DFT results

Crystal; Space group; Case; Method; Result; experimental value
ordered PbS0.5Se0.5; P2/m, monoclinic; -; PET-MAD-S 1.6 (machine-learned potential); formation energy -0.7 eV/atom; -
lithium tetrathioantimonate; I-43m, cubic; -; r²SCAN; "density 2.813 g/cm³; mean distance to the nearest neighbour 2.512 Å; lattice constant a 6.838 Å; mean distance from the Li site to its 4 nearest neighbours 2.814 Å"; -
Ba2ZrTiO6; P4/mmm; +2% uniaxial strain along [001], other dimensions held; PET-MAD-S 1.6+D3(BJ) (machine-learned potential); "energy relative to the unstrained cell 5.013 meV/atom; uniaxial stress, positive in tension 5.661 GPa"; -
Mn2CoPtNi12; I4/mmm, tetragonal; -; PET-OMat-S (machine-learned potential); bulk modulus 186 GPa; -
PbSiGe2; P3m1; -; GGA-PBE; density of states within about 0.4 eV of the Fermi level 0.179 states/eV per atom; -
β-cristobalite-type germanium oxide; I-42d, tetragonal; -; GGA-PBEsol; formation energy -1.6 eV/atom; GeO2 (phase not stated): formation enthalpy = -580 kJ/mol, or -2 eV/atom (298 K)
Mg3ZnO4; Pm-3m; -; r²SCAN; electron effective mass 0.30 m_e; -
InSc2N3; P-3m1, trigonal; lattice fixed to that of YSc2N3; GGA-PBE; "elastic constant C33 326.8 GPa; elastic constant C44 67.99 GPa; Poisson's ratio (Hill average) 0.243; longitudinal speed of sound in a polycrystal 7.115 km/s; transverse speed of sound in a polycrystal 4.143 km/s; elastic Debye temperature 588.9 K"; -